DFT results

DFT-PBEsol run on rhombohedral CNi3, (10-10)-plane biaxial strain: +1% (remark: without LO-TO splitting) finished: highest optical phonon frequency at Γ = 702 cm-1
r2SCAN+SOC run on ordered Hg0.75Zn0.25Se0.5Te0.5 [R3m] finished: atomic volume = 30.5 Å³ per atom
DFT-r2SCAN run on AgAsLu2Se2 [I-4m2] finished: heat of formation = -1.19 eV atom⁻¹
DFT-PBEsol run on AlHPRb [P6_3mc], +3% equibiaxial strain in (0001), other strain components zero finished: wavenumber of the lowest-lying optical phonon at the Brillouin zone centre (negative if imaginary) = 58.46 cm-1